DFT results

Calculations on cesium niobate (CsNbO3) in P4mm with DFT (PBEsol) (remark: doubtful: it includes the strain energy of another functional's geometry) yield a relative energy vs. the Amm2 polymorph of -77.79 meV atom⁻¹.
With DFT (PBEsol), we obtain for cubic BTO in Pm-3m a relative energy vs. the Amm2 polymorph of 3.47 meV atom⁻¹.
Calculations on BaPbZr2O6 in Cm with MACE-MPA-0 (machine-learned potential) yield a relative energy vs. the Amm2 polymorph of 0.00 meV atom⁻¹.
Calculations on Sr2ZrTiO6 in P4mm with LDA+U (remark: doubtful: it includes the strain energy of another functional's geometry) yield a relative energy vs. the Amm2 polymorph of -8.95 meV atom⁻¹.
With PET-OMat-S (machine-learned potential), we obtain for L1₁-ordered PtCu a relative energy vs. the Amm2 polymorph of -205.2 meV atom⁻¹.
Calculations on Ba2BiTaO6 in Amm2 (initial space group Cm) with MACE-MPA-0+D3(BJ) (machine-learned potential) yield a relative energy vs. the Amm2 polymorph of 0.00 meV atom⁻¹.
Calculations on BaSrZr2O6 in Amm2 (initial space group Cm) with DFT (r2SCAN) (remark: doubtful: it includes the strain energy of another functional's geometry) yield a relative energy vs. the Amm2 polymorph of -0.20 meV atom⁻¹.
With DFT (r2SCAN), we obtain for PZT 50/50 (Pb2ZrTiO6) in P4mm (remark: doubtful: it includes the strain energy of another functional's geometry) a relative energy vs. the Amm2 polymorph of -12.49 meV atom⁻¹.